First-principles data

Q: What does DFT (PBEsol) give for orthorhombic SnGe (Cmcm) (at the lattice parameters of AlGe)?
A: The D(E) averaged from about 0.2 eV below to about 0.2 eV above E_F is 0.448 states/eV per atom, the average Fermi velocity is 11.57 10⁵ m/s, the direction-averaged ω_p is 9.745 eV and the ρ_0λ averaged over transport directions is 7.236 10⁻¹⁶ Ω m².

Task: estimate the MACE-MPA-0 (machine-learned potential) result for monoclinic Mn2HgSeTe2 (Cm) (remark: not the ground state).
Answer: heat of formation -0.24 eV atom⁻¹

Task: estimate the DFT-LDA result for orthorhombic Rh2IrCu3 (Amm2).
Answer: D(E) averaged from about 0.4 eV below to about 0.4 eV above E_F 1.121 states/eV per atom

Task: estimate the r²SCAN+SOC result for monoclinic SrCa4CdSe6 (C2/m) ((010) in-plane biaxial strain of -3.6%, no out-of-plane cell relaxation).
Answer: calculated smallest direct gap 2.598 eV

Q: What does HSE06 hybrid DFT give for trigonal NbMoSe2Te2 (P3m1)?
A: The calculated electronic band gap is 0.00 eV.

Task: estimate the HSE06 hybrid DFT result for IrGe2 (P6/mmm) (remark: doubtful).
Answer: average Fermi velocity 6.816 10⁵ m/s

Task: estimate the r2SCAN meta-GGA result for rhombohedral SrLa2HfO6 (R-3) (remark: doubtful: two programs disagree under PBEsol).
Answer: c lattice constant 14.62 Å

Task: estimate the DFT-LDA result for tetragonal AgBi2AsS2 (I-4m2) (pressurized to 1 GPa).
Answer: D(E) averaged from about 0.2 eV below to about 0.2 eV above E_F 0.285 states/eV per atom

Q: What does DFT (PBEsol) give for orthorhombic Ta2TiWSi4 (Pmm2)?
A: The V/N is 15.1 A^3/atom.

Task: estimate the r²SCAN+D3(BJ)-ATM result for rhombohedral Cd3HgSe4 (R3m).
Answer: V/N 28.7 A^3/atom

Q: What does DFT (PBEsol) give for orthorhombic WCoIr (Imm2)?
A: The frequency of the lowest Γ-point optical mode (negative values denote imaginary frequencies) is 121.1 cm^-1.

Q: What does r2SCAN meta-GGA give for trigonal CV2 (P-3m1) (under uniaxial strain of +3% in the [0001] direction)?
A: The mean ε_trans is -0.476 %.